First-principles data

With PET-OMat-S (machine-learned potential), we obtain for FeTeSe (No. 31) an aggregate shear-wave velocity VS of 3.118 km/s and an elastic Debye temperature θD of 386.0 K.
Calculations on LuSc3S4 (Pm-3m) with MACE-MPA-0 (machine-learned potential) yield an aggregate shear-wave velocity VS of 3.362 km/s and an elastic Debye temperature θD of 423.1 K.
With PET-OMat-S (machine-learned potential), we obtain for CuNiZn2S8 (No. 2) an aggregate shear-wave velocity VS of 2.844 km/s and an elastic Debye temperature θD of 369.3 K.
With SevenNet-l3i5 (machine-learned potential), we obtain for CoNi3O6 (R3) an aggregate shear-wave velocity VS of 2.916 km/s and an elastic Debye temperature θD of 464.8 K.
Calculations on CdZnAl2Ga2O8 (No. 44) with MACE-MPA-0 (machine-learned potential) yield an aggregate shear-wave velocity VS of 3.530 km/s and an elastic Debye temperature θD of 531.9 K.
With PET-OMat-S (machine-learned potential), we obtain for In2GaAlAs2P2 (No. 25) an aggregate shear-wave velocity VS of 2.750 km/s and an elastic Debye temperature θD of 311.7 K.
Calculations on ScInAl2O6 (No. 146) with SevenNet-0+D3(BJ) (machine-learned potential) yield an aggregate shear-wave velocity VS of 4.224 km/s and an elastic Debye temperature θD of 648.7 K.
With GGA-PBEsol, we obtain for Sn2SiGeO8 (No. 47) an aggregate shear-wave velocity VS of 4.142 km/s and an elastic Debye temperature θD of 628.0 K.
Calculations on TaNb5CN2 (Cm) with PET-OMat-S (machine-learned potential) yield an aggregate shear-wave velocity VS of 3.310 km/s and an elastic Debye temperature θD of 458.6 K.
With SevenNet-0+D3(BJ) (machine-learned potential), we obtain for Ti2SnSi3O12 (No. 1) an aggregate shear-wave velocity VS of 2.372 km/s and an elastic Debye temperature θD of 312.1 K.
With SevenNet-l3i5+D3(BJ) (machine-learned potential), we obtain for Mg3CdO4 (No. 215) an aggregate shear-wave velocity VS of 2.949 km/s and an elastic Debye temperature θD of 420.0 K.
Calculations on In2Al5Ga3N10 (No. 6) with MACE-MPA-0+D3(BJ) (machine-learned potential) yield an aggregate shear-wave velocity VS of 4.649 km/s and an elastic Debye temperature θD of 726.3 K.
Calculations on Cs2SnBrCl5 (I4mm) with PET-OMat-S (machine-learned potential) yield an aggregate shear-wave velocity VS of 1.131 km/s and an elastic Debye temperature θD of 114.0 K.
With MACE-MPA-0 (machine-learned potential), we obtain for TaNb3N4O4 (Cm) an aggregate shear-wave velocity VS of 3.159 km/s and an elastic Debye temperature θD of 438.9 K.
Calculations on Cd2HgZnS2Se2 (No. 39) with PET-OMAD-S (machine-learned potential) yield an aggregate shear-wave velocity VS of 1.739 km/s and an elastic Debye temperature θD of 199.4 K.
Calculations on Zn5S4Se (No. 8) with GGA-PBEsol yield an aggregate shear-wave velocity VS of 2.732 km/s and an elastic Debye temperature θD of 335.9 K.
Calculations on NiRu3 (No. 221) with PET-OMat-S (machine-learned potential) yield an aggregate shear-wave velocity VS of 3.518 km/s and an elastic Debye temperature θD of 494.5 K.
Calculations on Ti4Pt4Sn3Pb (P-43m) with MACE-MPA-0 (machine-learned potential) yield an aggregate shear-wave velocity VS of 2.074 km/s and an elastic Debye temperature θD of 253.8 K.
With PET-MAD-S 1.6 (machine-learned potential), we obtain for Zn4Si3GeN8 (No. 1) an aggregate shear-wave velocity VS of 4.262 km/s and an elastic Debye temperature θD of 634.4 K.
With PET-MAD-S 1.6 (machine-learned potential), we obtain for NaLi5Cl4Br2 (No. 12) an aggregate shear-wave velocity VS of 2.615 km/s and an elastic Debye temperature θD of 324.0 K.
Calculations on LaYB4C4 (No. 83) with GGA-PBE yield an aggregate shear-wave velocity VS of 4.860 km/s and an elastic Debye temperature θD of 719.7 K.
Calculations on Ag2TaSbO6 (R-3) with AM05 yield an aggregate shear-wave velocity VS of 2.885 km/s and an elastic Debye temperature θD of 419.4 K.
Calculations on AlIn3N4 (No. 215) with PET-OMat-S (machine-learned potential) yield an aggregate shear-wave velocity VS of 3.385 km/s and an elastic Debye temperature θD of 460.1 K.
Calculations on Cd3HgS2Se2 (No. 8) with GGA-PBE yield an aggregate shear-wave velocity VS of 1.653 km/s and an elastic Debye temperature θD of 182.1 K.
With GGA-PBEsol, we obtain for BaScAlB2O7 (No. 146) an aggregate shear-wave velocity VS of 2.698 km/s and an elastic Debye temperature θD of 359.7 K.
With PET-OMAD-S (machine-learned potential), we obtain for Al8SbAs5Bi2 (No. 121) an aggregate shear-wave velocity VS of 2.551 km/s and an elastic Debye temperature θD of 286.9 K.
Calculations on Sc3AlInN5 (Cm) with PET-MAD-S 1.6 (machine-learned potential) yield an aggregate shear-wave velocity VS of 5.168 km/s and an elastic Debye temperature θD of 765.7 K.
Calculations on In3GaP4 (P-43m) with PET-MAD-S 1.6+D3(BJ) (machine-learned potential) yield an aggregate shear-wave velocity VS of 2.747 km/s and an elastic Debye temperature θD of 316.5 K.
With MACE-MPA-0+D3(BJ) (machine-learned potential), we obtain for ScAlIn2O6 (No. 146) an aggregate shear-wave velocity VS of 3.796 km/s and an elastic Debye temperature θD of 561.0 K.
With GGA-PBEsol, we obtain for PtAgCuZn (Pmm2) an aggregate shear-wave velocity VS of 1.717 km/s and an elastic Debye temperature θD of 239.0 K.
Calculations on SnGeSi4O12 (No. 5) with SevenNet-l3i5 (machine-learned potential) yield an aggregate shear-wave velocity VS of 2.964 km/s and an elastic Debye temperature θD of 401.1 K.
Calculations on Al6PAs2Sb3 (No. 6) with PET-OMat-S (machine-learned potential) yield an aggregate shear-wave velocity VS of 3.027 km/s and an elastic Debye temperature θD of 337.2 K.